HSE06 + SOC predicts that substitutional Sn on Ge site 3, coordinated by 3 Ti, 1 Ge and 2 Si, in atomic layer 1 of the Si<sub>0.5</sub>Ge<sub>0.5</sub>/amorphous Ti<sub>0.62</sub>(Si,Ge)0.38 interface (sample 3) has a segregation energy from the bulk of 0.0225 eV and a shift of the electron barrier of -0.00673 eV.

PET-MAD (a learned potential) gives oxygen adsorbed on +6%-strained Pt(111) with a subsurface Ir layer a O adsorption energy at 1/4 ML of -2.46 eV, a O adsorption energy from 1/4 to 1/2 ML of -1.98 eV, a O adsorption energy from 1/2 to 1 ML of -1.10 eV and a upright O vibration at 1/4 ML of 363 cm⁻¹.

PET-MAD (a learned potential, unrelaxed) gives Se in a void on the film side of the a-Ti<sub>0.50</sub>Si<sub>0.50</sub>/Si interface (wide sample 4, site 2, coordinated by 1 Ti and 6 Si) a segregation energy from the bulk of 1.12 eV.

PET-MAD (a learned potential) gives the hop of carbon along Si(III)-O-Si(IV) (across site 13, bond angle of 136° at O) at the model C interface between silicon (110) and SiO<sub>2</sub> under +3.2% strain a formation energy relative to the atom in crystalline Si of 3.66 eV and an energy change in the hop of -0.0231 eV.

LDA (CP2K, unrelaxed, basis: double-ζ polarised) predicts that the Mo Σ13(134) GB with co-segregated C (interstitial site 1) and S (tight substitutional site) has a specific resistance of 1.084 fΩ m².

BEEF-vdW (Quantum ESPRESSO) gives O/Cu(111) a O adsorption energy at 1/4 ML of -1.44 eV, a O adsorption energy from 1/4 to 1/2 ML of -0.135 eV and a change in work function at 1/4 ML of 1.04 eV.

BEEF-vdW (Quantum ESPRESSO) predicts that oxygen on Rh(111) at +2% strain has a O adsorption energy at 1/4 ML of -1.75 eV and a upright O vibration at 1/4 ML of 428 cm⁻¹.

r2SCAN (VASP, on a learned potential's structure) gives N hopping along O-Si⁴⁺-O in amorphous SiO2, model C (around 33: Si-O-Si 126° and 155°) an energy change in the hop of 0.415 eV and a migration barrier of 2.92 eV.

r2SCAN (VASP, on a learned potential's structure, mesh: 2) predicts that B hopping along Si²⁺-Si²⁺-CH2(for O) at a Si(110)/SiO2 interface, model A (entry 42: Si-Si 2.34 Å, Si-O-Si 145°) at -1.2% strain has an energy change in the hop of -0.0795 eV and a migration barrier of 0.187 eV.

PET-MAD (a learned potential) gives a Σ11(332) grain boundary in Cu with C in hole 1 and C in hole 2, in a 2-fold cell a segregation energy per defect of -0.53 eV, a boundary energy of 0.485 J/m² and an excess volume of 0.346 Å.

PET-MAD (a learned potential) gives the +2%-strained Ru(1 ML)/Ir(111) surface with adsorbed oxygen a O adsorption energy at 1/4 ML of -3.92 eV, a O adsorption energy from 1/4 to 1/2 ML of -3.50 eV, a O adsorption energy from 1/2 to 1 ML of -2.57 eV and a upright O vibration at 1/4 ML of 503 cm⁻¹.

r2SCAN (VASP, relaxed) predicts that Se substituting for Si in atomic plane 4 of the interface between amorphous Ti<sub>0.50</sub>(Si,Ge)0.50 and Si<sub>0.5</sub>Ge<sub>0.5</sub> (site 2, coordinated by 2 Ge and 2 Si, sample 13) has a segregation energy from the bulk of -1.22 eV, a shift of the electron barrier of -0.726 eV and a volume added by the dopant of 7.63 Å³.

r2SCAN (VASP, four layers) predicts that O on Os(0001) under +8% strain has a O adsorption energy at 1/4 ML of -3.32 eV, a O adsorption energy from 1/4 to 1/2 ML of -2.39 eV, a O adsorption energy from 1/2 to 1 ML of -1.52 eV, a change in work function at 1/4 ML of 0.035 eV and a upright O vibration at 1/4 ML of 363 cm⁻¹.

a tunnelling model on r2SCAN (VASP, relaxed) predicts that B for Si in plane 4 (site 1, with 4 Si as neighbours) at a contact of amorphous Ti0.50Si0.50 on Si, sample 9 has a log10 of the contact resistivity in Ω cm² of -9.18.

r2SCAN (VASP, relaxed) gives As for Si in plane 1 (site 2, with 2 Ti and 2 Si as neighbours) at a contact of amorphous Ti0.50Si0.50 on Si, sample 10 a segregation energy from the bulk of -1.13 eV, a shift of the electron barrier of -0.0478 eV and a volume added by the dopant of -1.82 Å³.

PET-MAD (a learned potential) gives a (10-11) grain boundary in ruthenium with sulfur replacing the host atom at the more open site a segregation energy per defect of 0.0220 eV and an excess volume of 1.14 Å.

r²SCAN gives a Σ3 (110) twist grain boundary in Cu with C substituted at the loose site and S at the tight site a segregation energy per defect of -0.64 eV, a boundary energy of 0.0650 J/m², an excess volume of 1.03 Å and a specific resistance of 0.9906 fΩ m².

r²SCAN gives a-Ti<sub>0.50</sub>Si<sub>0.50</sub>/Si (contact sample 3, dopant: In_Si, plane 4, site 2, NN: 4 Si) a volume added by the dopant of 5.43 Å³, an energy left once the dopant is taken out of 0.00044 eV and a volume change left once the dopant is taken out, in size of 0.14 Å³.

r2SCAN (our DFT code, unrelaxed) predicts that a-Co<sub>0.50</sub>Si<sub>0.50</sub>/Si (contact sample 3, dopant: Ga_Si, plane 3, site 1, NN: 4 Si) has a segregation energy from the bulk of -0.214 eV and a shift of the electron barrier of 0.449 eV.

kinetic Monte Carlo on PET-MAD (a learned potential) gives atomic oxygen on the Ru(0001) surface following a 3 L O<sub>2</sub> exposure at 300 K an oxygen coverage of 0.55 ML.

PET-MAD (a learned potential) predicts that a Σ5(310) grain boundary in Co, second form, with its roomy atom taken out, in a 2-fold cell has a segregation energy per defect of -2.48 eV, a boundary energy of 1.53 J/m² and an excess volume of 0.129 Å.

PET-MAD (a learned potential) predicts that Tl hopping along Si³⁺-Si³⁺-O in amorphous SiO2 with an oxygen vacancy (entry 2: Si-Si 2.32 Å, Si-O-Si 117°) at +0.2% strain has an energy change in the hop of -2.18 eV and a migration barrier of 0.492 eV.

HSE06 + SOC predicts that P substituting for Si in atomic plane 2 of the interface between amorphous Ti<sub>0.50</sub>(Si,Ge)0.50 and Si<sub>0.5</sub>Ge<sub>0.5</sub> (site 2, coordinated by 3 Ge and 1 Si, sample 11) has a segregation energy from the bulk of -0.576 eV and a shift of the electron barrier of -0.816 eV.

PET-MAD (a learned potential) gives oxygen on W_ML/Os(0001) a O adsorption energy at 1/4 ML of -5.35 eV, a O adsorption energy from 1/4 to 1/2 ML of -5.33 eV, a O adsorption energy from 1/2 to 1 ML of -4.90 eV and a upright O vibration at 1/4 ML of 550 cm⁻¹.

kinetic Monte Carlo on r2SCAN (our DFT code) gives the O adlayer formed by exposing a monolayer of Pd on Au(111) to 300 langmuir of O<sub>2</sub> at 600 K an oxygen coverage of 0.24 ML.

r2SCAN (VASP, on a learned potential's structure, mesh ang: 32) predicts that Ir Σ11(113) GB + 2 H_i (sites 1, 2) + P_Ir (tight site) has a segregation energy per defect of -0.591 eV and a boundary energy of -1.72 J/m².

PET-MAD (a learned potential) gives a Σ19(116) grain boundary in W with Cl in hole 1 and Cl for its tight atom a segregation energy per defect of -2.76 eV, a boundary energy of -0.423 J/m² and an excess volume of 1.20 Å.

PET-MAD (a learned potential) predicts that O hopping along Si³⁺-O-Si⁴⁺ at a Si(111)/SiO2 interface, model A (across 44: Si-O-Si 168°) has an energy change in the hop of 0.000 eV and a migration barrier of 0.671 eV.

the mean of r2SCAN and BEEF-vdW gives oxygen on Re_ML/Os(0001) a O adsorption energy at 1/4 ML of -3.45 eV, a O adsorption energy from 1/4 to 1/2 ML of -3.32 eV, a O adsorption energy from 1/2 to 1 ML of -3.02 eV, a change in work function at 1/4 ML of -0.017 eV, a upright O vibration at 1/4 ML of 537 cm⁻¹ and an energy of swapping the top two layers under oxygen of 0.27 eV/atom.

CCSD(T) at the basis limit predicts that the insertion AlF + H<sub>3</sub>Sn–SnH<sub>3</sub> → H<sub>3</sub>Sn–AlF–SnH<sub>3</sub> has an insertion barrier of 86.45 kJ/mol, a reaction energy of -66.53 kJ/mol and a singlet-triplet gap of the attacker of 321.59 kJ/mol.

PET-MAD (a learned potential) gives Ge diffusion along Si⁴⁺–O–Si⁴⁺ in a-SiO<sub>2</sub> (model G, site 29, ∠Si–O–Si = 133°) at ε = +8.0% an energy change in the hop of 0.195 eV and a migration barrier of 0.873 eV.

LDA (SIESTA, unrelaxed, basis: double-ζ polarised) gives a Σ = 5 (310) boundary in tungsten containing hydrogen in interstitial void 1 a specific resistance of 0.9981 fΩ m².